DFT results

compound, symmetry, system, method, calculated smallest direct gap [eV]
Sn2GeSi(11-20) slab, P3m1, "6.3 Å slab, dangling bonds saturated with H", PBEsol, 1.950
SnGeO4, Cmmm, "(010) surface, 9.8 Å film", PBE0@PBE, 3.227